| Formula | Symmetry | Functional | DOS at EF [per eV per atom] |
|---|---|---|---|
| Ca2PdZn7 | P-4m2 | r2SCAN meta-GGA | 0.38 |
| BaRh3Si2 | P6/mmm | r2SCAN meta-GGA | 0.25 |
| Sc6CoCu | I4/mmm | r2SCAN meta-GGA | 0.88 |
| LaFeSn3 | I4mm | r2SCAN meta-GGA | 0.46 |